Calculated properties

Ru₃ErBa₄O₁₂ in Cm, No. 8, (11-1) surface, BaO-terminated, with BaO₃ beneath by r2SCAN meta-GGA (remark: 4f moments left out) → m$_{loc}$ of the uppermost Ru sites 1.15 Bohr magnetons
CeNiGa$_2$(131) surface in Cmmm, terminated by Ni over Ga by r2SCAN meta-GGA → m$_{loc}$ of the uppermost Ce sites 1.01 Bohr magnetons
Pu$_3$Co(021) surface in Cmcm, terminated by Pu over PuCo by r2SCAN meta-GGA → m$_{loc}$ of the uppermost Pu sites 5.17 Bohr magnetons, m$_{loc}$ of the uppermost Co sites 1.07 Bohr magnetons
LuMoO$_4$(11$\bar{1}$) surface in C2/c, terminated by half a layer of O over Mo by r2SCAN+U → m$_{loc}$ of the uppermost Mo sites 0.41 Bohr magnetons
Y$_3$Co$_2$(010) surface in Pnnm, terminated by Co over Y by r2SCAN meta-GGA → m$_{loc}$ of the uppermost Co sites 1.65 Bohr magnetons
Y2Co(SO4)2(TeO3)2 in P-1, (010) surface, ending in O over O and OTe by r2SCAN+U → m$_{loc}$ of the uppermost Co sites 2.61 Bohr magnetons
MnFe5Al6 in Cmmm, (132) surface, ending in MnFe5Al6 over MnFe5Al6 by r2SCAN meta-GGA → m$_{loc}$ of the uppermost Fe sites 2.70 Bohr magnetons, m$_{loc}$ of the uppermost Mn sites 3.77 Bohr magnetons
LaCrO3 in Pnma, (001) surface, ending in 2 O over O by r2SCAN+U → m$_{loc}$ of the uppermost Cr sites 2.26 Bohr magnetons
β-CoB$_4$O$_7$(100) surface, terminated by O over B by r2SCAN+U → m$_{loc}$ of the uppermost Co sites 2.59 Bohr magnetons
Cr3Si in Pm-3n, (100) surface, ending in half a plane of Cr over Cr2Si by r2SCAN meta-GGA → m$_{loc}$ of the uppermost Cr sites 3.45 Bohr magnetons
Cu$_3$MgFe$_2$O$_8$(11$\bar{2}$0) surface in R$\bar{3}$m, terminated by half a layer of Cu$_2$O$_4$ over CuMgFe$_2$O$_4$ by r2SCAN meta-GGA → m$_{loc}$ of the uppermost Cu sites 0.00 Bohr magnetons
D019 Mn3Ga in P63/mmc, (10-11) surface, ending in 2 Mn over MnGa by r2SCAN meta-GGA → m$_{loc}$ of the uppermost Mn sites 3.98 Bohr magnetons
Sr$_3$Fe$_2$O$_5$(101) surface in Immm, terminated by half a layer of O over FeO, O and Sr by r2SCAN+U → m$_{loc}$ of the uppermost Fe sites 3.27 Bohr magnetons
Rb$_2$NbF$_6$(0001) surface in P$\bar{3}$m1, terminated by Rb over 3 F by r2SCAN meta-GGA → m$_{loc}$ of the uppermost Nb sites 0.48 Bohr magnetons
CaLa$_2$Cu$_2$O$_6$(101) surface in I4/mmm, terminated by CuO over O by r2SCAN meta-GGA → m$_{loc}$ of the uppermost Cu sites 0.49 Bohr magnetons
TaPdBa₄O₈ in Cmmm, No. 65, (010) surface, terminated by 2 O, with 2 Ba beneath by r2SCAN meta-GGA → m$_{loc}$ of the uppermost Pd sites 0.59 Bohr magnetons